DFT results

NMe3 adsorbed on β-Si3N4(0001) with 6.0 F and 6.0 NH per nm², molecular adsorption, coverage 0.67 nm⁻² / r2SCAN+rVV10 / d_min(H_ads···F_surf), nonbonded 2.42 Å